DFT results

Q: What does PBEsol on HSE06 geometries give for the complex formed by tantalum on the hafnium site and lanthanum on the hafnium site in polar orthorhombic hafnium oxide (space group Pca2$_1$, orthorhombic) (charge +1, spin 1/2, about C1 symmetry, nucleus: Ta with 7 O at 1.93 to 2.24 Å, part of the defect, 5.1 Å from the atom with the most spin) (remark: transition-metal guests' couplings missed their lab check; a lower, rearranged state exists; the electron may be partly the host's own; the isotropic part lacks core polarization)?
A: The A$_{dip}$(¹⁸¹Ta) (A∥ = A$_{iso}$ + 2A_dip) is 0.19 MHz.

Task: estimate the r²SCAN on HSE06 geometries result for the complex formed by tantalum on the zirconium site and nitrogen on the oxygen site in monoclinic zirconia (charge -1, spin 1/2, on the O site with 4 Zr at a mean 2.21 Å, about C1 symmetry, nucleus: Ta with 6 O at 2.06 to 2.26 Å and 1 N at 2.11 Å, part of the defect and with the most spin) (remark: transition-metal guests' couplings missed their lab check; the orbital term is left out, and may be large; the isotropic part lacks core polarization; in a test radical the isotropic part was over 25% off the all-electron value).
Answer: A$_{dip}$(¹⁸¹Ta) (A∥ = A$_{iso}$ + 2A_dip) 54.5 MHz